Computed values

With PBEsol, we obtain for monoclinic In1 N6 Sc3 Y2 (Pm, monoclinic) (remark: doubtful: it includes the strain energy of another functional's geometry) an energy of mixing ΔE_mix (reference states: YSc2N3 and YIn2N3, both in space group Cmcm) of 13.86 meV/atom.